Computed values

At the HSEsol level, Tl2SrGeI6 (P4/mmm, no. 123) (at 1.5 gigapascals) shows a calculated energy band gap of 1.7 eV.